Calculated properties

formula; symmetry; system; method; remark; result
nickel monoaluminide; Pm-3m; Mo impurity, chemical potentials bounded by the elemental phases or spontaneous vacancy formation, competing compounds not considered; RPBE on r2SCAN geometries; the same calculation in r2SCAN missed its lab check; "equilibrium activation energy of diffusion by Al vacancies, from its most stable site (Ni-rich) 2.59 eV; equilibrium activation energy of diffusion by Al vacancies, from its most stable site (Al-rich) 4.85 eV"
scandium trialuminide; Pm-3m; Cr impurity, chemical potentials bounded by the elemental phases or spontaneous vacancy formation, competing compounds not considered; PBEsol on r2SCAN geometries; the same calculation in r2SCAN missed its lab check; "equilibrium activation energy of diffusion by Al vacancies, from its most stable site (Al-rich) 3.68 eV; equilibrium activation energy of diffusion by Al vacancies, from its most stable site (Sc-rich) 2.27 eV"
titanium trialuminide; I4/mmm; Na impurity, chemical potentials bounded by the elemental phases or spontaneous vacancy formation, competing compounds not considered; RPBE on r2SCAN geometries; "the same calculation in r2SCAN missed its lab check; this route is in doubt"; "equilibrium activation energy of diffusion by Al vacancies, from its most stable site (Ti-rich) 2.71 eV; equilibrium activation energy of diffusion by Al vacancies, from its most stable site (Al-rich) 4.49 eV"
ruthenium aluminide; Pm-3m; Pt impurity, chemical potentials bounded by the elemental phases or spontaneous vacancy formation, competing compounds not considered; RPBE on r2SCAN geometries; "the same calculation in r2SCAN missed its lab check; this route is in doubt"; "equilibrium activation energy of diffusion by Al vacancies, from its most stable site (Ru-rich) 6.71 eV; equilibrium activation energy of diffusion by Al vacancies, from its most stable site (Al-rich) 10.51 eV"